Calculated properties

GaN(10-10) slab whose top Ga atoms each carry one F and whose top N atoms each carry one H, recoil ejection of GaF from the surface, kick along the outward normal to the group GaF as a whole, which has 3 Ga-N bonds to the surface and whose Ga lies 1.60 Å below the highest atom, 0.99 nm² cell at 0 K, one trajectory after a recoil of 11.17 eV by r2SCAN molecular dynamics => instantaneous restoring force experienced by the GaF moiety at time 155.8 fs -0.23 eV/Å